Simulation summary

[r2SCAN] Co3Ni (P63/mmc), (20-21) surface: work function Φ = 4.8 eV
[HSE06] TeO2 (I41/a): theoretical electronic band gap = 3.4 eV [expt.: TeO2 (α, P41212): optical gap = 3.75 eV]